Computed values

We ran SevenNet-0 (machine-learned potential) on VTaCN [#160] and found that its mean atomic volume is 10.1 Å³ per atom.

When PtMg2 [Fm-3m] is calculated with PBE, the mean atomic volume is 20.6 Å³ per atom.

When Sn2HfSiO8 [P2] (on the lattice of Sn2GeSiO8) is calculated with PBEsol, the effective mass of electrons is 0.36 m₀.

When GaInSb2 [#156] is calculated with CHGNet 0.3.0 (machine-learned potential) (remark: without LO-TO splitting), the highest optical phonon frequency at Γ is 143 1/cm.

We ran rSCAN on Al2SeS [P-6m2] (P-6m2 order with 0% unlike pairs) (remark: doubtful: it includes the strain energy of another functional's geometry) and found that its ΔHf is -0.93 eV atom⁻¹.

We ran PBE on Pd6PtFe7 [#123] and found that its DOS within ~0.4 eV of EF is 0.718 states/eV per atom, its spin polarization near the Fermi level is -57.15 % and its largest single-site spin moment (m_max) is 2.892 μB.

We ran vdW-DF on Ni4CaO8 [#166] (remark: doubtful: it includes the strain energy of another functional's geometry) and found that its ΔHf is -1.27 eV atom⁻¹.

We ran PBE on VTaSiN [R3m] (at 1.5 GPa) and found that its mean atomic volume is 12.6 Å³ per atom.

When Fe4AsP [#99] is calculated with revPBE, the DOS within ~0.4 eV of EF is 0.966 states/eV per atom and the largest single-site spin moment (m_max) is 2.393 μB.

We ran PBE on Ni2GeSi [Pmc21] and found that its mean atomic volume is 13.0 Å³ per atom.

When Nb2TiHf3N6 [#164] (+0.75% equibiaxial strain in (0001)) is calculated with PBEsol, the DOS within ~0.4 eV of EF is 0.364 states/eV per atom, the ΔE vs. the undeformed cell is 1.797 meV/atom and the mean in-plane stress σ∥ (positive = tensile) is 3.655 GPa.

We ran SevenNet-0 (machine-learned potential) on Co3Rb2S4 [#69] and found that its bulk modulus is 22 GPa.

When Ge2SiN4 [#6] is calculated with PBEsol, the mean atomic volume is 11.7 Å³ per atom.

Measurements on MgO (rock-salt, Fm-3m) find a band gap of 7.8 eV (approximate). We ran PBEsol on B3 MgO and found that its calculated minimum vertical band gap is 3.554 eV.

When Tl2Ag2AsCl [#31] is calculated with PET-MAD-S 1.6 (machine-learned potential), the mean atomic volume is 28.0 Å³ per atom.

When AgLiGeO3 [#25] (uniaxial ε_[001] = +1%, ε⊥ = 0) is calculated with HSE06@PBE, the calculated minimum vertical band gap is 2.513 eV.